DFT results

When ScGaAlN3 (space group P3m1) (+5.4% shear strain between [1-100] and [11-20]) is calculated with GLLB-SC, the hole mass (harmonic mean over directions) is 0.686 m_e.
When zincblende TiC is calculated with PBEsol (remark: doubtful), the hole mass (harmonic mean over directions) is 0.831 m_e.